beta-Si3N4 (0001) (clean surface), Si atom (in C8H21N2Si; bonded to H and 2 N, and to N of the surface) of reacted SiH2(NEt2)2 (split into C8H21N2Si (on N and Si) and H (on Si)), coverage = 0.67/nm2 by HSE06 ΔSCF on r2SCAN+rVV10 geometries (remark: its lab check passed, but had no case like this; the surface is metastable, as it has a lower form; other products may be lower) → core-level Si 2p3/2 binding energy (from the vacuum level of the adsorbate-free surface, calibrated to one measured line) 107.57 eV, core-level Si 2p3/2 binding-energy shift (relative to the substrate's own line) 0.75 eV